Simulation summary

- CsBr4Cl (#11): an independent-particle absorption spectrum (r2SCAN+rVV10, shifted to HSE06's gap) birefringence at 589 nm 0.915, refractive index at 589 nm 2.25, theoretical height of the onset of absorption above the band gap 0.43 eV
- K2SnO2 (#19): an independent-particle absorption spectrum (r2SCAN+rVV10, shifted to HSE06's gap) birefringence at 589 nm 0.128, refractive index at 589 nm 2.01, theoretical height of the onset of absorption above the band gap 0.00 eV
- Zn4InGaO7 (#194): an independent-particle absorption spectrum (r2SCAN+rVV10, shifted to HSE06's gap) birefringence at 589 nm 0.007, refractive index at 589 nm 1.99, theoretical height of the onset of absorption above the band gap 0.05 eV
- NaCaTaSe2S2 (#62): an independent-particle absorption spectrum (r2SCAN+rVV10, shifted to HSE06's gap) birefringence at 589 nm 0.017, refractive index at 589 nm 2.39, theoretical height of the onset of absorption above the band gap 0.11 eV
- NaNbMoO6 (R3): an independent-particle absorption spectrum (r2SCAN, shifted to HSE06's gap) birefringence at 589 nm 0.202, refractive index at 589 nm 2.35, theoretical height of the onset of absorption above the band gap 0.13 eV
- germanium disulfide (#137): an independent-particle absorption spectrum (r2SCAN+rVV10, shifted to HSE06's gap) birefringence at 589 nm 0.014, refractive index at 589 nm 2.54, theoretical height of the onset of absorption above the band gap 0.33 eV; vs measured: GeS2 (amorphous): refractive index = 2.1635 (at 532 nm)
- Cs2O2 (Immm): an independent-particle absorption spectrum (r2SCAN, shifted to HSE06's gap) birefringence at 589 nm 0.077, refractive index at 589 nm 1.76, theoretical height of the onset of absorption above the band gap 0.48 eV
- NbS2Cl2 (#12): an independent-particle absorption spectrum (r2SCAN+rVV10, shifted to HSE06's gap) birefringence at 589 nm 0.331, refractive index at 589 nm 2.58, theoretical height of the onset of absorption above the band gap 0.48 eV
- Cs2CdTiSe4 (Imm2): an independent-particle absorption spectrum (r2SCAN, shifted to HSE06's gap) birefringence at 589 nm 0.126, refractive index at 589 nm 2.25, theoretical height of the onset of absorption above the band gap 0.15 eV
- CsNbS2 (P63/mmc): an independent-particle absorption spectrum (r2SCAN+rVV10, shifted to HSE06's gap) birefringence at 589 nm 0.909, refractive index at 589 nm 3.62, theoretical height of the onset of absorption above the band gap 0.71 eV
- NaCuS (Pnma): an independent-particle absorption spectrum (r2SCAN+rVV10, shifted to HSE06's gap) birefringence at 589 nm 0.666, refractive index at 589 nm 2.29, theoretical height of the onset of absorption above the band gap 0.28 eV
- YCuS2 (#62): an independent-particle absorption spectrum (r2SCAN, shifted to HSE06's gap) birefringence at 589 nm 0.188, refractive index at 589 nm 2.78, theoretical height of the onset of absorption above the band gap 0.28 eV
- Li4Mg2ON2 (#160): an independent-particle absorption spectrum (r2SCAN+rVV10, shifted to HSE06's gap) birefringence at 589 nm 0.082, refractive index at 589 nm 2.08, theoretical height of the onset of absorption above the band gap 0.12 eV
- LiSr2TcO6 (#87): an independent-particle absorption spectrum (r2SCAN, shifted to HSE06's gap) birefringence at 589 nm 0.036, refractive index at 589 nm 2.81, theoretical height of the onset of absorption above the band gap 0.35 eV
- Cs3Nb(O2)4 (#121): an independent-particle absorption spectrum (r2SCAN, shifted to HSE06's gap) birefringence at 589 nm 0.066, refractive index at 589 nm 1.75, theoretical height of the onset of absorption above the band gap 0.19 eV
- W2Sb3O9(BO3) (#1): an independent-particle absorption spectrum (r2SCAN, shifted to HSE06's gap) birefringence at 589 nm 0.093, refractive index at 589 nm 2.16, theoretical height of the onset of absorption above the band gap 0.43 eV
- KAgMg2F6 (P4/mmm): an independent-particle absorption spectrum (r2SCAN, shifted to HSE06's gap) birefringence at 589 nm 0.002, refractive index at 589 nm 1.49, theoretical height of the onset of absorption above the band gap 0.84 eV
- AsSeI (#31), gap: own, wavelength: 589, thickness: 500: r2SCAN meta-GGA birefringence at 589 nm 2.063
- CsAg3S2 (C2/m): an independent-particle absorption spectrum (r2SCAN+rVV10, shifted to HSE06's gap) birefringence at 589 nm 0.193, refractive index at 589 nm 2.77, theoretical height of the onset of absorption above the band gap 0.05 eV
- SnWO4 (P2/c): an independent-particle absorption spectrum (r2SCAN, shifted to HSE06's gap) birefringence at 589 nm 0.271, refractive index at 589 nm 2.32, theoretical height of the onset of absorption above the band gap 0.07 eV
- Ba2CuO2F (#166): an independent-particle absorption spectrum (r2SCAN, shifted to HSE06's gap) birefringence at 589 nm 0.095, refractive index at 589 nm 1.87, theoretical height of the onset of absorption above the band gap 0.06 eV
- tin(II) chloride fluoride (#62): an independent-particle absorption spectrum (r2SCAN, shifted to HSE06's gap) birefringence at 589 nm 0.108, refractive index at 589 nm 2.00, theoretical height of the onset of absorption above the band gap 0.38 eV
- CsK2Cu3As2 (#166): an independent-particle absorption spectrum (r2SCAN+rVV10, shifted to HSE06's gap) birefringence at 589 nm 0.447, refractive index at 589 nm 3.20, theoretical height of the onset of absorption above the band gap 0.11 eV
- Sr5Hg7Ti12O36 (#71): an independent-particle absorption spectrum (r2SCAN, shifted to HSE06's gap) birefringence at 589 nm 0.082, theoretical height of the onset of absorption above the band gap 0.11 eV